As measured, MnP (Pnma) has a saturation moment per atom of 0.65 μB (single crystal, 0 K).
Q: What does DFT-PBE give for MnP [Pnma, #62]?
A: The net magnetization is 0.7 μ_B/atom.

Task: estimate the DFT-PBE result for the (10-10) face of ZrTiN2 [R-3m, #166] (d_slab = 4.5 Å).
Answer: electronic DOS in a window of about ±0.2 eV centered on the Fermi energy 0.495 states/eV per atom

Q: What does SevenNet-0 (machine-learned potential) give for Si substituting for P (next to 4 Al) in InAlPSb [P-4m2] (1 in 8)?
A: The substitutional energy is 1.4 eV.

Q: What does SevenNet-0 (machine-learned potential) give for Cd3ZnHgSeTe4 [C222, #21]?
A: The mean atomic volume is 34 Å^3/atom.

Q: What does DFT-PBE give for CrTiHfN3 [Imm2]?
A: The electronic DOS in a window of about ±0.4 eV centered on the Fermi energy is 0.375 states/eV per atom, the spin polarization around the Fermi energy is -13.75 % and the largest local magnetic moment (spin contribution) is 2.371 μB.

Q: What does PBE0@PBE give for the Vac_O (q = 0) defect (next to 1 O, 2 Si and 1 Sn) in SnSi3O8 [Cmmm, #65] (cell size N_atoms = 24)?
A: The computed max. energy gap near E_F is 4.959 eV and the computed ε(lowest unoccupied) − ε(highest occupied) is 4.959 eV.

Task: estimate the MS2 result for Pb2TiSnO6 [Fm-3m, #225].
Answer: E_f -2.0 eV atom⁻¹

Q: What does DFT-PBEsol give for SrCo2Ge2 [I4/mmm, #139]?
A: The electronic DOS in a window of about ±0.2 eV centered on the Fermi energy is 0.462 states/eV per atom.

Task: estimate the DFT (LDA) result for the Vac_Sr (q = 0) defect in SrSe2 [I4/mcm, #140] (24-site supercell, μ_Se at the Se-rich limit).
Answer: E_f 1.1 eV

Task: estimate the AM05 result for a neutral Mn interstitial in ilmenite-type MnSnO3 [R-3] (40-atom cell).
Answer: net spin magnetic moment per cell 4.926 μB and largest local magnetic moment (spin contribution) 4.396 μB

Q: What does DFT-PBE give for IrTe2 [P-3m1]?
A: The E_f is -0.3 eV atom⁻¹.

Q: What does DFT (r2SCAN) give for the Fe_P (q = 0) defect (site 2 of 2) in SrFe2P4O14 [P-1, #2] (cell size N_atoms = 42) (remark: not the ground state)?
A: The net spin magnetic moment per cell is 23 μB and the largest local magnetic moment (spin contribution) is 3.990 μB.

Task: estimate the DFT-PBE result for an ultrathin sheet of HfSeTe (remark: doubtful).
Answer: electronic DOS in a window of about ±0.4 eV centered on the Fermi energy 0.184 states/eV per atom

Q: What does rev-vdW-DF2 give for an ultrathin sheet of Sn2Pt2S3Se5 [Pm, #6] (layer number N = 1) (remark: doubtful)?
A: The CBM depth below vacuum is 4.6 eV.

Q: What does DFT-PBE give for the (110) face of β-Y2Si2O7 (d_slab = 5.4 Å)?
A: The ionization energy is 6.1 eV.

Task: estimate the DFT-PBE result for the Vac_O (q = 0) defect (next to 1 Ir, 1 Ru and 1 W) in WRuIr2O8 [Cmmm, #65] (cell size N_atoms = 24).
Answer: electronic DOS in a window of about ±0.4 eV centered on the Fermi energy 0.353 states/eV per atom